DFT results

Compound; Symmetry; System; Theory; Remark; Result
interstitial O at the Σ7 (321)[-111] symmetric tilt grain boundary in CsCl-type RuAl; -; interstitial site of lowest energy, 1 impurity atom per 1.00 nm²; r2SCAN; not checked against measurements; E_seg relative to a bulk RuAl interstitial site (negative = bound) -1.01 eV
bare W(110); -; "surface W atom (bonded to 10 W, and to Ti of the adsorbate; 0.1 Å below the adsorbate-free surface's top heavy atom; W-W 2.66 to 3.27 Å, W-adsorbate Ti 2.55 Å) beside the adsorbed product of the step Ti(NMe2)4 → Ti(NMe2)3* + NMe2*, coverage 0.88 per nm²"; r2SCAN on r2SCAN+rVV10 geometries; the product may have lower forms; "ground-state partial charge on W from Bader analysis -0.31 e; Bader charge of W with the core hole (hole charge included) -0.92 e"
gaseous Cu(CH3C(O)CHC(CH2)O)(acac); -; acac: acetylacetonate; r2SCAN-D4//ωB97X-D3(BJ); the singlet is spin-contaminated, so the true gap may be twice this; relative energy of the singlet (triplet taken as zero) 2.9 kJ mol⁻¹
the reaction Ru(cymene)(chd)(g) + 21 H2(g) → Ru(s) + 16 CH4(g); -; chd: 1,3-cyclohexadiene, cymene: p-cymene; ωB97M(2) with measured sublimation enthalpies; the same calculation in ωB97M-V missed its lab check; heat of reaction at 298 K (ΔH) -13.91 eV
Ta; Im-3m; tensile axis ∥ [111], all other σij = 0; PBEsol; "not checked against measurements; in r2SCAN an instability sets in before the peak"; critical engineering strain εc at peak tensile stress 35 %
hydrogenated amorphous silicon carbonitride (SiCN:H) with 21% H (modelled as Si46N32C26H28); -; one HCl molecule; transition-state theory on r2SCAN on r2SCAN+rVV10 geometries; "not checked against measurements; the glass is a bond-switching model; may hold only below about 10^2 Pa; for the intact gas, which may also react with the glass; may be too low, as a cell with no path isn't counted; uncertain by an order of magnitude or more; a real film may be far more permeable"; log10 of the permeability in mol/(m s Pa) (dilute gas, 25 °C, median from one cell) -35.0
clean InP(110) surface; -; "reaction PH2C(CH3)3(g) → PHC(CH3)3* + H* (dissociative adsorption; PHC(CH3)3 goes to the In atom and H to the P atom) at two bonded surface atoms (bare In and bare P), simulation box cross-sectional area: 1.47 nm2"; r2SCAN+rVV10; -; "ΔE_ZPE for the forward barrier from the adsorbed state -0.12 eV; zero-point vibrational energy (ZPVE) correction to the transition state energy with respect to the isolated reactants -0.10 eV; ZPE correction to E_ads (before reaction) 0.02 eV; zero-point correction to the reaction energy (from the separated reactants to the product) -0.01 eV"
polar-oriented Al0.25Ga0.75N with Si3N4 overlayers; -; "N atom (bonded to 2 Al at 1.88 to 1.90 Å and 2 Ga at 1.97 Å; 1.3 Å into the Al0.25Ga0.75N from the interface at the metal face (0001) of Al0.25Ga0.75N) in a stack"; r2SCAN ΔSCF on HSE06 geometries; "atoms' shifts narrowly missed their lab check; one small model of the interface"; core-level shift (CLS) of N 1s from its mean binding energy at interior sites of the Al0.25Ga0.75N -0.17 eV